HSEsol run on Ge1 Mg12 Se24 Zn11 (Pm) finished: mean atomic volume = 24.4 A^3/atom
HSE06+D3 run on Pb2 S1 Sb2 Te4 (P-3m1) finished: mean atomic volume = 29.6 A^3/atom